Computed values

With HSE06 ΔSCF on r²SCAN+rVV10 geometries, we obtain for a surface Zr atom (bonded to 6 O, and to F of the adsorbate; 1.6 Å below the adsorbate-free surface's top heavy atom) beside intact adsorbed CHF3 on OH-terminated m-ZrO₂(1̄11) (4.5 bridging OH nm⁻²) (coverage = 0.75/nm2) (remark: its lab check passed, but had no case like this; less sure for a transition metal in a compound) a ΔBE(Zr 3d5/2) vs. the substrate peak of -0.18 eV.